With PBEsol on r2SCAN geometries, we obtain for Si on Al's site (2.9 Å into the amorphous Al2O3 from the electrode's outer plane; nearest its centre are Si at 0.0 Å, O at 1.6 Å and O at 1.6 Å) in a stack of Mo(110)/a-Al$_2$O$_3$/Mo(110) stack with 6.2 extra O atoms per nm² (remark: atoms' shifts narrowly missed their lab check; one small model of the interface; the stack has a lower, rebuilt form; includes a wider rearrangement of the stack) an initial-state Mo 3d BE with the defect minus that without it, for one atom 3.4 Å from the defect center of 0.08 eV, an initial-state O 1s BE with the defect minus that without it, for one atom 3.6 Å from the defect center of 0.32 eV and an initial-state O 1s BE with the defect minus that without it, for one atom 3.7 Å from the defect center of 0.27 eV.